First-principles data

Ga2Se2Te (I41md), Zn substituting for Ga, 1 in 16 | r2SCAN+D3(BJ)-ATM (remark: doubtful: the moment doesn't fit the electron count, so bands are partly filled on this k-mesh) | calculated largest spacing between adjacent energy levels near the Fermi level 2.003 eV | calculated electronic gap between occupied and empty levels 0.000 eV
CaP$_2$O$_4$H$_4$ (C2/c), nitrogen-on-oxygen substitution (N$_\text{O}$) (2-fold site), 1 of 16 replaced | r2SCAN meta-GGA | net spin magnetic moment per cell 1 μ_B | maximum local spin moment 0.554 μ_B
HfTa$_4$Ir$_5$(110) surface (P4/mmm), 6.1 Å thick film | r2SCAN meta-GGA | avg. NN distance r$_{NN}$ 2.644 Å | slab thickness between the outermost nuclei 5.019 Å | shortest interatomic distance d$_{min}$ 2.591 Å
ScZrN$_2$(110) surface (P4/mmm), 9.0 Å thick film | DFT-LDA | D(E) averaged from about 0.2 eV below to about 0.2 eV above E$_F$ 0.193 states/eV per atom
SrTa4O11 (P6322), Ir substituting for Ta (site 2 of 2), 1 in 8 | r2SCAN+rVV10 | net spin magnetic moment per cell 2 μ_B | maximum local spin moment 0.932 μ_B
WMoSe$_2$Te$_2$ (Cm), 2D slab, 1 ML | MACE-MPA-0+D3(BJ) (machine-learned potential) | energy of cleavage 0.51 J m⁻²
ScCo$_4$Sb$_2$ (P4$_2$/mnm) | MACE-MPA-0 (machine-learned potential) | ΔE$_f$ -0.19 eV/atom
Fe$_3$Co (C2/m), zinc-on-iron substitution (Zn$_\text{Fe}$) (site 2 of 3), 1 of 24 replaced | r2SCAN meta-GGA | energy of substitution 0.50 eV
monoclinic V$_6$C$_5$ (C2/m) | r2SCAN meta-GGA | D(E) averaged from about 0.4 eV below to about 0.4 eV above E$_F$ 0.462 states/eV per atom
Y3Ag8 (C2/m) | DFT (PBEsol) | lowest Γ-point phonon frequency excluding acoustic modes (imaginary reported as negative) 36.70 cm⁻¹
TaPd$_2$(001) surface (I4/mmm), 12.5 Å thick film | r2SCAN meta-GGA | avg. NN distance r$_{NN}$ 2.732 Å | slab thickness between the outermost nuclei 11.08 Å | shortest interatomic distance d$_{min}$ 2.724 Å
La$_4$PdAg$_3$(110) surface (P4/mmm), 10.6 Å thick film | HSE06 hybrid DFT | calculated band gap 0.00 eV
Ca$_6$SiGeO$_2$ (Fm$\bar{3}$m) | HSE06 hybrid DFT | electron effective mass 0.08 mₑ
Ru2Al3 (I4/mmm), Co substituting for Ru, 1 in 10 | r2SCAN meta-GGA | D(E) averaged from about 0.4 eV below to about 0.4 eV above E$_F$ 0.255 states/eV per atom
magnesium orthosilicate (Cmc2$_1$), arsenic-on-silicon substitution (As$_\text{Si}$), 1 of 6 replaced | DFT-LDA | net spin magnetic moment per cell 0.961 μ_B | maximum local spin moment 0.256 μ_B
MgTaOs$_2$ (P4/mmm) | DFT (PBEsol) | volume per atom 15.3 A^3/atom
CsAuTe2Se (C2/c), (100) surface, 9.7 Å film | r2SCAN meta-GGA | calculated direct gap E$_g$,dir 0.695 eV
ZrSSe (Pmn2$_1$), neutral vacancy on the selenium sublattice (V$_\text{Se}$) (site 2 of 2), periodic cell with 24 atoms | SOGGA (remark: doubtful: the moment doesn't fit the electron count, so bands are partly filled on this k-mesh) | net spin magnetic moment per cell 1.76 μ_B | maximum local spin moment 0.262 μ_B
BaZrPd$_2$Sb$_2$(11$\bar{2}$0) surface (P$\bar{3}$m1), 9.1 Å thick film | HSE06 hybrid DFT | calculated band gap 0.23 eV
LiFeHf$_2$O$_6$ (R3) | r2SCAN meta-GGA (remark: doubtful) | hole effective mass m$_h$* harmonically averaged over directions 2.927 mₑ
orthorhombic iron tetraboride(001) surface, 4.5 Å thick film | DFT (PBEsol) | vacuum work function 5.45 eV
B2 MnPd, iron-on-manganese substitution (Fe$_\text{Mn}$), 1 of 16 replaced | HSE06 hybrid DFT | energy of substitution 0.98 eV
LaPtAlSi$_2$ (I4mm) | HISS | calculated band gap 0.00 eV
Sc$_4$TiO$_4$Se$_4$(100) surface (C2/m), 19.7 Å thick film | HSE12s (remark: doubtful: it includes the strain energy of another functional's geometry) | surface energy γ 0.94 J m⁻²
Cd$_2$Zn$_2$S$_3$Se (Amm2), indium-on-zinc substitution (In$_\text{Zn}$), 1 of 8 replaced | SG4 (remark: doubtful: it includes the strain energy of another functional's geometry) | energy of substitution 1.25 eV
Zr$_2$NiGe$_2$ (C2/m), copper-on-nickel substitution (Cu$_\text{Ni}$), 1 of 6 replaced | DFT-LDA (remark: doubtful: it includes the strain energy of another functional's geometry) | energy of substitution 0.59 eV
wolframite-type nickel molybdate, palladium-on-nickel substitution (Pd$_\text{Ni}$), 1 of 4 replaced | r2SCAN meta-GGA | maximum local spin moment 1.637 μ_B
calcium metaplumbate(001) surface (Pnma), 11.3 Å thick film | HISS | calculated direct gap E$_g$,dir 2.079 eV
SrAu$_2$SiSe$_4$ (I222) | WC | electron effective mass 0.25 mₑ
B1 strontium sulfide(110) surface, 6.3 Å thick film | MS2 | ionisation energy 3.84 eV
NaAlI4 (I-4), (100) surface, 7.1 Å film | r2SCAN meta-GGA | surface energy γ 0.03 J m⁻²
Ca$_2$AsH (P4/nmm) | GW (G₀W₀@r2SCAN) | calculated direct gap E$_g$,dir 2.665 eV